DFT results

Formula; Symmetry; System; Functional; Remark; Result
MnMg; Pm-3m; -; WC; not the ground state; calculated VBM–CBM gap 0.00 eV
rhombohedral InBAsBi; R3m; -; DFT-r2SCAN; -; density of states N(E) averaged over approximately EF ± 0.2 eV 0.037 states/eV per atom
orthorhombic FePtNi6; Pmm2; +1% biaxial strain parallel to (001); DFT-PBEsol; -; "a-axis length 4.119 Å; lattice parameter b 5.084 Å; unit-cell edge length c 4.307 Å; mass per unit volume 11.10 g/cm³; mean NN distance 2.477 Å; minimum first-shell coordination distance d_min of Fe 2.470 Å"
rhombohedral InPO3; R3m; -; rev-vdW-DF2; -; conduction-band effective mass 0.18 m0
orthorhombic MoReS2Te2; Imm2; -; WC; -; density of states N(E) averaged over approximately EF ± 0.4 eV 0.426 states/eV per atom
tetragonal Mn3PtN; P-4m2; -3.6% biaxial strain parallel to (001); DFT-PBEsol; -; strain perpendicular to the (001) plane 2.503 %
ZrTiSi2; Pmmm; at 2 GPa; DFT-PBEsol; doubtful: the k-mesh, or the interpolation on it, may be too coarse; "density of states N(E) averaged over approximately EF ± 0.2 eV 0.504 states/eV per atom; average Fermi velocity 4.774 10⁵ m/s"
tetragonal Mn6RuPtN2; P4/mmm; +2% biaxial strain parallel to (110); DFT-PBE; doubtful; "a-axis length 3.889 Å; unit-cell edge length c 7.909 Å; mass per unit volume 9.081 g/cm³; mean NN distance 2.102 Å; minimum first-shell coordination distance d_min of N 1.950 Å; largest N–ligand distance in the first coordination shell 1.989 Å"